DFT results

According to DFT (r2SCAN), the (100) surface of ZnRuO4 (Cmmm) has a surface energy σ of 0.68 J/m^2. According to DFT (r2SCAN), Mn6ZnGeN2 (P4/mmm) (no spin) has a ρ of 7.98 g cm⁻³ and a cohesive energy of the solid of 3.30 eV atom⁻¹. According to DFT (r2SCAN), HfZnGe2 (P4/nmm, #129) has a magnetization M of 0.00 μ_B/atom. At the DFT (r2SCAN) level, Zn2AsI (I-42d, #122) shows a ρ of 5.06 g cm⁻³, an E_compound − E_competing phases of -3 meV per atom and a cohesive energy of the solid of 2.18 eV atom⁻¹. According to DFT (r2SCAN), Ti3V2Mn3 (R3m, #160) has a ΔEf of -0.10 eV atom⁻¹. According to DFT (r2SCAN), Ti2Si2O7 (C2/m, #12) has a bulk modulus B of 175 GPa. At the DFT (r2SCAN) level, SrCo4B4 (P42/n) shows a largest atom-resolved magnetic moment of 0.57 Bohr magnetons, a magnetization of 0.25 T, a magnitude of the spin polarisation P at the Fermi energy of 85 % and a lowest energy among non-FM spin configurations, referenced to FM of 4 meV per magnetic atom. At the DFT (r2SCAN) level, SrAl2Sb2O7 (R-3, #148) shows a theoretical energy gap of 3.80 eV. At the r2SCAN+rVV10 level, pyrite-type palladium diarsenide shows a ΔEf of -0.37 eV atom⁻¹. At the DFT (r2SCAN) level, Y3Co8Sn4 (P63mc) shows a ΔEf of -0.27 eV atom⁻¹. At the DFT (r2SCAN) level, Fe6GeB2 (Immm) shows a ρ of 7.63 g cm⁻³, an E_compound − E_competing phases of 90 meV per atom, a cohesive energy of the solid of 5.01 eV atom⁻¹ and a density of states at the Fermi level of 0.56 per eV per atom. According to DFT (r2SCAN), the (10-11) surface of palmierite-type Ba3Nb2O8 (R-3m) has a surface energy σ of 0.61 J/m^2.